First-principles data

According to RPBE, MoNi₃ (space group Pmmn, no. 59) (axes labelled so that a is shorter than b) (remark: not checked against measurements) has a product ρλ of resistivity and mean free path (constant mean free path, along a) of 21.0 ×10⁻¹⁶ Ω m², a product ρλ of resistivity and mean free path (constant mean free path, along b) of 4.98 ×10⁻¹⁶ Ω m², a product ρλ of resistivity and mean free path (constant mean free path, along c) of 29.4 ×10⁻¹⁶ Ω m² and a product ρλ of resistivity and mean free path (constant mean free path, averaged over directions) of 10.6 ×10⁻¹⁶ Ω m².
At the DFT-HSE06 level, α-divanadium carbide (structure optimized with r2SCAN, axes chosen so that b > c > a) shows a product ρλ of resistivity and mean free path (constant mean free path, along a) of 20.2 ×10⁻¹⁶ Ω m², a product ρλ of resistivity and mean free path (constant mean free path, along b) of 31.9 ×10⁻¹⁶ Ω m², a product ρλ of resistivity and mean free path (constant mean free path, along c) of 19.4 ×10⁻¹⁶ Ω m² and a product ρλ of resistivity and mean free path (constant mean free path, from the conductivity's mean over directions) of 22.6 ×10⁻¹⁶ Ω m².
According to r2SCAN+SOC, Ni₂ZnGe (space group Fm-3m, no. 225) (remark: not checked against measurements) has a product ρλ of resistivity and mean free path (constant mean free path) of 7.19 ×10⁻¹⁶ Ω m².
According to LAK, YAgPb (space group P-62m, no. 189) (structure optimized with r2SCAN) has a product ρλ of resistivity and mean free path (constant mean free path, along a) of 155 ×10⁻¹⁶ Ω m², a product ρλ of resistivity and mean free path (constant mean free path, along c) of 66.4 ×10⁻¹⁶ Ω m² and a product ρλ of resistivity and mean free path (constant mean free path, from the conductivity's mean over directions) of 107 ×10⁻¹⁶ Ω m².
According to DFT-r2SCAN, LaGeI (space group P-3m1, no. 164) (structure optimized with r2SCAN) (remark: without dispersion, so weakly bound layers or chains may lie too far apart) has a product ρλ of resistivity and mean free path (constant mean free path, along a) of 25.6 ×10⁻¹⁶ Ω m², a product ρλ of resistivity and mean free path (constant mean free path, along c) of 2080 ×10⁻¹⁶ Ω m² and a product ρλ of resistivity and mean free path (constant mean free path, from the conductivity's mean over directions) of 38.2 ×10⁻¹⁶ Ω m².
At the DFT-PBEsol level, Al (aluminum) (space group Fm-3m, no. 225) (structure optimized with r2SCAN) shows a product ρλ of resistivity and mean free path (constant mean free path) of 5.03 ×10⁻¹⁶ Ω m².
At the LAK level, Y₂BiO₂ (space group I4/mmm, no. 139) (structure optimized with r2SCAN) shows a product ρλ of resistivity and mean free path (constant mean free path, along a) of 17.5 ×10⁻¹⁶ Ω m², a product ρλ of resistivity and mean free path (constant mean free path, along c) of 8180 ×10⁻¹⁶ Ω m² and a product ρλ of resistivity and mean free path (constant mean free path, from the conductivity's mean over directions) of 26.2 ×10⁻¹⁶ Ω m².
At the r2SCAN+SOC level, YNi₂P₂ (space group I4/mmm, no. 139) (structure optimized with r2SCAN) shows a product ρλ of resistivity and mean free path (constant mean free path, along a) of 17.5 ×10⁻¹⁶ Ω m², a product ρλ of resistivity and mean free path (constant mean free path, along c) of 12.9 ×10⁻¹⁶ Ω m² and a product ρλ of resistivity and mean free path (constant mean free path, from the conductivity's mean over directions) of 15.7 ×10⁻¹⁶ Ω m².
At the DFT-r2SCAN level, Mo₂BC (molybdenum borocarbide) (space group Cmcm, no. 63) (DFT-r2SCAN optimised structure, c0 < a0 < b0) (remark: the lattice has imaginary phonons at 295 K in one or more functionals) shows a product ρλ of resistivity and mean free path (constant mean free path, along a) of 8.72 ×10⁻¹⁶ Ω m², a product ρλ of resistivity and mean free path (constant mean free path, along b) of 23.5 ×10⁻¹⁶ Ω m², a product ρλ of resistivity and mean free path (constant mean free path, along c) of 9.06 ×10⁻¹⁶ Ω m² and a product ρλ of resistivity and mean free path (constant mean free path, from the conductivity's mean over directions) of 11.2 ×10⁻¹⁶ Ω m².
At the DFT-r2SCAN level, L12 TaIr3 (space group Pm-3m) (remark: not checked against measurements) shows a product ρλ of resistivity and mean free path (constant mean free path) of 13.8 ×10⁻¹⁶ Ω m².
At the r2SCAN+SOC level, Heusler Pd₂ZrAl (structure optimized with r2SCAN) (remark: the lattice has imaginary phonons at 295 K in one or more functionals) shows a product ρλ of resistivity and mean free path (constant mean free path) of 11.3 ×10⁻¹⁶ Ω m².
At the DFT-PBEsol level, Cu₂As (space group P4/nmm, no. 129) (remark: not checked against measurements) shows a product ρλ of resistivity and mean free path (constant mean free path, along a) of 9.33 ×10⁻¹⁶ Ω m², a product ρλ of resistivity and mean free path (constant mean free path, along c) of 12.0 ×10⁻¹⁶ Ω m² and a product ρλ of resistivity and mean free path (constant mean free path, averaged over directions) of 10.1 ×10⁻¹⁶ Ω m².
According to r2SCAN+SOC, La5Ni6In11 (space group Cmmm) (r2SCAN structure, axes c < a < b) has a product ρλ of resistivity and mean free path (constant mean free path, along a) of 78.7 ×10⁻¹⁶ Ω m², a product ρλ of resistivity and mean free path (constant mean free path, along b) of 85.4 ×10⁻¹⁶ Ω m², a product ρλ of resistivity and mean free path (constant mean free path, along c) of 22.5 ×10⁻¹⁶ Ω m² and a product ρλ of resistivity and mean free path (constant mean free path, from the conductivity's mean over directions) of 43.6 ×10⁻¹⁶ Ω m².
According to DFT-PBEsol, thiospinel copper cobalt sulfide (structure optimized with r2SCAN) has a product ρλ of resistivity and mean free path (constant mean free path) of 21.0 ×10⁻¹⁶ Ω m².
According to LAK, tetragonal pentamolybdenum trisilicide (space group I4/mcm, no. 140) (structure optimized with r2SCAN) has a product ρλ of resistivity and mean free path (constant mean free path, along a) of 15.3 ×10⁻¹⁶ Ω m², a product ρλ of resistivity and mean free path (constant mean free path, along c) of 18.5 ×10⁻¹⁶ Ω m² and a product ρλ of resistivity and mean free path (constant mean free path, from the conductivity's mean over directions) of 16.2 ×10⁻¹⁶ Ω m².
According to r2SCAN (VASP), alpha-titanium (space group P6₃/mmc, no. 194) (remark: not checked against measurements; the lattice has imaginary phonons at 295 K in one or more functionals) has a product ρλ of resistivity and mean free path (constant mean free path, along a) of 13.0 ×10⁻¹⁶ Ω m², a product ρλ of resistivity and mean free path (constant mean free path, along c) of 10.5 ×10⁻¹⁶ Ω m² and a product ρλ of resistivity and mean free path (constant mean free path, averaged over directions) of 12.1 ×10⁻¹⁶ Ω m².
At the DFT-r2SCAN level, Li2AuGa (space group F-43m) (remark: not checked against measurements) shows a product ρλ of resistivity and mean free path (constant mean free path) of 8.97 ×10⁻¹⁶ Ω m².
At the DFT-PBEsol level, half-Heusler MgNiSb (space group F-43m, no. 216) (remark: not checked against measurements) shows a product ρλ of resistivity and mean free path (constant mean free path) of 10.3 ×10⁻¹⁶ Ω m².
At the DFT-HSE06 level, Ba₃Al₂Sn₂ (space group Immm, no. 71) (r²SCAN geometry, a < b < c setting) shows a product ρλ of resistivity and mean free path (constant mean free path, along a) of 32.1 ×10⁻¹⁶ Ω m², a product ρλ of resistivity and mean free path (constant mean free path, along b) of 44.9 ×10⁻¹⁶ Ω m², a product ρλ of resistivity and mean free path (constant mean free path, along c) of 405 ×10⁻¹⁶ Ω m² and a product ρλ of resistivity and mean free path (constant mean free path, from the conductivity's mean over directions) of 53.6 ×10⁻¹⁶ Ω m².
According to LAK, TiPdSi (space group Pnma, no. 62) (structure optimized with r2SCAN, axes chosen so that c > a > b) has a product ρλ of resistivity and mean free path (constant mean free path, along a) of 123 ×10⁻¹⁶ Ω m², a product ρλ of resistivity and mean free path (constant mean free path, along b) of 90.2 ×10⁻¹⁶ Ω m², a product ρλ of resistivity and mean free path (constant mean free path, along c) of 113 ×10⁻¹⁶ Ω m² and a product ρλ of resistivity and mean free path (constant mean free path, from the conductivity's mean over directions) of 107 ×10⁻¹⁶ Ω m².
At the r2SCAN+SOC level, LiPdIn₂ (space group Fm-3m, no. 225) (remark: not checked against measurements) shows a product ρλ of resistivity and mean free path (constant mean free path) of 12.3 ×10⁻¹⁶ Ω m².
At the DFT-HSE06 level, Y2CdGe2 (space group P4/mbm) (r2SCAN structure) shows a product ρλ of resistivity and mean free path (constant mean free path, along a) of 40.1 ×10⁻¹⁶ Ω m², a product ρλ of resistivity and mean free path (constant mean free path, along c) of 21.3 ×10⁻¹⁶ Ω m² and a product ρλ of resistivity and mean free path (constant mean free path, from the conductivity's mean over directions) of 31.0 ×10⁻¹⁶ Ω m².
According to DFT-r2SCAN, ScIr₃B (space group Pm-3m, no. 221) (structure optimized with r2SCAN) has a product ρλ of resistivity and mean free path (constant mean free path) of 14.1 ×10⁻¹⁶ Ω m².
At the r2SCAN+SOC level, cubic perovskite CsHgCl₃ (structure optimized with r2SCAN) (remark: without dispersion, so weakly bound layers or chains may lie too far apart; its Fermi surface is small, so slight doping could change this greatly; it has a gap, or nearly one, in some functional, so may be no metal) shows a product ρλ of resistivity and mean free path (constant mean free path) of 567 ×10⁻¹⁶ Ω m².